{"formula": "BeBr2", "sg": "Ibam", "case": "neutral Br vacancy, 30-atom cell", "xc": "rev-vdW-DF2", "net spin moment of the cell [μB]": 1, "largest spin moment on one atom [μB]": 0.167}
{"formula": "hexagonal WO3", "sg": "P6/mmm", "xc": "r2SCAN meta-GGA", "formation energy [eV per atom]": -2.3, "measured": "WO3 (P21/c): formation enthalpy -201.45 kcal/mol (298 K, yellow form)"}
{"formula": "BrNTi2", "sg": "P-6m2", "case": "carbon replacing nitrogen, (0001) biaxial strain ε∥ = -1% (ordered-cell indexing), 1 of 9 sublattice sites", "xc": "SevenNet-0 (machine-learned potential)", "substitution energy [eV]": 1.7}
{"formula": "Ge2MgO6Zn", "sg": "R3", "xc": "DFT (PBEsol)", "mean electron effective mass [electron masses]": 0.28}
{"formula": "Mo2S3Se", "sg": "Pm", "xc": "r²SCAN+D3(BJ)", "hole mass (harmonic mean over directions) [m_e]": 0.763}
{"formula": "AgCu2Sn", "sg": "Cmcm", "case": "(001) surface, 6.6 Å film", "xc": "MACE-MPA-0 (machine-learned potential)", "surface energy [J/m²]": 0.7}
{"formula": "Ca2NH", "sg": "P-3m1", "case": "(10-10) surface, 12.0 Å film", "xc": "DFT-LDA", "electron affinity [eV]": 1.6}
{"formula": "Ge2N2O", "sg": "Cm", "case": "neutral nitrogen vacancy, simulation box of 30 atoms", "xc": "DFT (PBE)", "net spin moment of the cell [μB]": 1, "largest spin moment on one atom [μB]": 0.110}